First-principles data

When the (001) face of B1 hafnium carbide (20.9-Å-thick slab) is calculated with DFT-PBEsol (remark: doubtful: it includes the strain energy of another functional's geometry), the surface energy σ is 1.99 J m-2. In experiments on HfC (phase not stated), the mean surface energy is 2.13 J/m² (1723 K, multiphase equilibrium). We ran DFT-r2SCAN on the (11-20) face of WSiC2 (P3m1) (6.2-Å-thick slab) (remark: doubtful: it includes the strain energy of another functional's geometry) and found that its surface energy σ is 2.09 J m-2. We ran PET-OMat-S (machine-learned potential) on the (010) face of Ta2GeTe (Imm2) (5.4-Å-thick slab) and found that its surface energy σ is 1.48 J m-2. We ran WC on the (001) face of zirconium (Fm-3m) (8.9-Å-thick slab) (remark: doubtful: it includes the strain energy of another functional's geometry) and found that its surface energy σ is 1.57 J m-2. In the lab, Zr (α (hcp), P63/mmc) shows a mean surface energy of 1.9 J/m².